DFT results

clean Pt(111), H2 adsorbed on a full inhibitor layer of 3-hexyne (bound by hexyne → C6H9* + ½ H2; 3.0 per nm²), 1.67 nm² cell, gas at 10 Pa | transition-state theory on optB88-vdW//r²SCAN+rVV10 (remark: r2SCAN+rVV10 missed its lab check on layers' densities and losses) | log10(θ) at adsorption-desorption equilibrium for the intact molecule, 250 °C, reactions ignored: -6.9
amorphous SiO₂ surface bearing 4.1 OH groups per nm², tris(cyclopentadienyl)lanthanum adsorbed on a full inhibitor layer of (dimethylamino)trimethylsilane (bound by SiMe3(NMe2) + H* → SiC3H9* + C2H7N; 2.8 per nm²), less one molecule per cell,, 1.45 nm² cell, gas at 10 Pa | transition-state theory on optB88-vdW//r²SCAN+rVV10 (remark: not checked against measurements; one patch of a glass that a learned potential made; the slab has a lower form; with estimated vibrations) | log10(θ) at adsorption-desorption equilibrium for the intact molecule, 250 °C, reactions ignored: -2.2
bare TiN(100), RuO4 adsorbed on a full inhibitor layer of hexanethiol (bound by HexSH → C6H13S* + ½ H2; 5.6 per nm²), 1.78 nm² cell, gas at 10 Pa | transition-state theory on rev-vdW-DF2//r²SCAN+rVV10 (remark: not checked against measurements; with estimated vibrations) | log10(θ) at adsorption-desorption equilibrium for the intact molecule, 250 °C, reactions ignored: -8.1
amorphous HfO2 with 6.7 OH per nm², tetraisopropoxohafnium adsorbed on a full inhibitor layer of aniline (bound by aniline + OH* → C6H6N* + H2O; 4.2 per nm²), less one molecule per cell,, 1.19 nm² cell, gas at 10 Pa | transition-state theory on optB88-vdW//r²SCAN+rVV10 (remark: not checked against measurements; crowded by its periodic images; one patch of a glass that a learned potential made; with estimated vibrations) | log10(θ) at adsorption-desorption equilibrium for the intact molecule, 250 °C, reactions ignored: -3.3
clean Ru(0001), Co(CO)3(NO) adsorbed on a full inhibitor layer of (dimethylamino)trimethylsilane (bound by SiMe3(NMe2) → SiC5H14N* + ½ H2; 1.9 per nm²), 1.57 nm² cell, gas at 10 Pa | transition-state theory on optB88-vdW//r²SCAN+rVV10 (remark: not checked against measurements; it binds more strongly between the inhibitors; with estimated vibrations) | log10(θ) at adsorption-desorption equilibrium for the intact molecule, 250 °C, reactions ignored: -8.9
hydroxylated monoclinic ZrO2(-111), with 4.5 bridging OH per nm², carrying the product of O-H* + MoO2(acac)2 → O-MoO2(acac)* + Hacac, H2 adsorbed, 1.33 nm² cell, gas at 10 Pa | transition-state theory on HSE06-D3(BJ)//r²SCAN+rVV10 (remark: not checked against measurements) | log10(θ) at adsorption-desorption equilibrium for the intact molecule, 250 °C, reactions ignored: -7.6
clean Mo(110), MoF6 adsorbed on a full inhibitor layer of (dimethylamino)trimethylsilane (bound by SiMe3(NMe2) → SiC5H14N* + ½ H2; 2.0 per nm²), less one molecule per cell,, 1.54 nm² cell, gas at 10 Pa | transition-state theory on optB88-vdW//r²SCAN+rVV10 (remark: not checked against measurements; with estimated vibrations) | log10(θ) at adsorption-desorption equilibrium for the intact molecule, 400 °C, reactions ignored: 0.0
bare cubic TaN(100), distorted, tetrakis(dimethylamido)hafnium adsorbed on a full inhibitor layer of (dimethylamino)trimethylsilane (bound by SiMe3(NMe2) → SiC5H14N* + ½ H2; 1.9 per nm²), less one molecule per cell,, 1.54 nm² cell, gas at 10 Pa | transition-state theory on r²SCAN+rVV10 (remark: not checked against measurements; the ideal slab's distortion is peculiar to this cell; with estimated vibrations) | log10(θ) at adsorption-desorption equilibrium for the intact molecule, 250 °C, reactions ignored: -5.2